SrMgB2O5 [P21/c], (10-1) surface, ending in half a plane of Sr over Mg, O, O, O, B4O4, O, O, O, Mg and 2 Sr, from the bulk band edges by r²SCAN => electron affinity (EA) -0.52 eV
cubic MnV4Se8 [F-43m, cubic], (110) facet, top layer Se (out of VSe), then half a layer of Se, V (out of VSe) and MnV2Se4, from the bulk band edges by r²SCAN => electron affinity (EA) 5.00 eV
CsSmZnTe3 [Cmcm], (001) surface, ending in half a plane of CsZnTe over Te, from the bulk band edges by HSE06 (remark: 4f levels left out) => electron affinity (EA) 2.77 eV
tetragonal Hf2Pd2InBi [I-42d, tetragonal], (101) facet, top layer HfBi, then Pd and HfIn, from the bulk band edges by r²SCAN => electron affinity (EA) 3.71 eV
cubic Sr6HfO8 [Fm-3m, cubic], (210) facet, top layer O, then 2 Sr (out of Sr4O2) and O, from the bulk band edges by HSE06 => electron affinity (EA) -0.36 eV
hexagonal ordered W0.25Mo0.75S2 [P-6m2, hexagonal], (0001) facet, top layer S, then Mo, S, S and W, from the bulk band edges by r²SCAN+rVV10 => electron affinity (EA) 4.43 eV
monoclinic ordered CdSnSb0.5P1.5 [C2, monoclinic], (20-1) facet, top layer half a layer of P, then Sn, from the bulk band edges by r²SCAN+rVV10 => electron affinity (EA) 4.40 eV
Ba2SiP2 [P21/c], (010) surface, ending in Ba over Ba and 2 P, from the bulk band edges by HSE06 => electron affinity (EA) 1.54 eV
orthorhombic Sr2CoRhO5 [Cmc21, orthorhombic], (010) facet, top layer half a layer of O, then Co, from the bulk band edges by HSE06 => electron affinity (EA) 3.30 eV
Sr5(PO4)3Cl [P63/m], (10-10) surface, ending in half a plane of Sr over O, from the bulk band edges by r²SCAN => electron affinity (EA) -0.82 eV
trigonal Ba2LaFe3O9 [P-3m1, trigonal], (01-12) facet, top layer half a layer of O, then BaFeO and 2 O, from the bulk band edges by HSE06 => electron affinity (EA) 5.17 eV
monoclinic YIrO4 [P21/c, monoclinic], (10-1) facet, top layer half a layer of O, then half a layer of O and O, from the bulk band edges by HSE06 => electron affinity (EA) 4.96 eV
orthorhombic ScWO4 [Cmmm, orthorhombic], (131) facet, top layer O, then O and ScW, from the bulk band edges by HSE06 => electron affinity (EA) 3.38 eV
rhombohedral AgCoS2 [R-3m, rhombohedral], (01-15) facet, top layer half a layer of Ag, then S, from the bulk band edges by HSE06 => electron affinity (EA) 4.28 eV
monoclinic ordered ZnSiAs0.5P1.5 [C2, monoclinic], (100) facet, top layer half a layer of AsP, then ZnSi, from the bulk band edges by HSE06 => electron affinity (EA) 4.11 eV
monoclinic K3Ta2AsS11 [Cc, monoclinic], (110) facet, top layer 2 S, then K, from the bulk band edges by HSE06 => electron affinity (EA) 3.47 eV
Ba3BiN [P63/mmc], (11-20) surface, ending in Ba over BaBiN, from the bulk band edges by HSE06 => electron affinity (EA) 0.81 eV
C12H10Cl3N2Sb [P-1], (1-11) surface, ending in H (out of CH2) over HCl, H, H, half a plane of C4H2, C2Cl, CH (out of CH2) and C, from the bulk band edges by HSE06 => electron affinity (EA) 3.30 eV
orthorhombic Na2Mg2FeH8 [Pbam, orthorhombic], (110) facet, top layer H, then 2 Na, from the bulk band edges by HSE06 => electron affinity (EA) 0.46 eV
sulvanite-type copper vanadium telluride, (111) facet, top layer 3 Cu, then 4 Te, from the bulk band edges by HSE06 => electron affinity (EA) 4.87 eV
Zn8TeSe7 [F-43m], (100) surface, ending in half a plane of Zn over TeSe3, from the bulk band edges by HSE06 => electron affinity (EA) 3.58 eV
shcherbinaite (vanadia), (001) facet, top layer O, then V, from the bulk band edges by HSE06 => electron affinity (EA) 6.38 eV; vs experimental value: V2O5 (Pmmn): electron affinity = 6.46 eV
triclinic hydrazinium nickel sulfate [P-1, triclinic], (010) facet, top layer H, then O, from the bulk band edges by HSE06 => electron affinity (EA) 1.80 eV
monoclinic sodium gallium amide [P21/c, monoclinic], (010) facet, top layer 2 H (out of N6H4), then N (out of NaGaNH2), 2 H, H, NaGaH2 (out of NaGaNH2), H, N6H2 (out of N6H4), H and NaGaNH2, from the bulk band edges by HSE06 => electron affinity (EA) 1.93 eV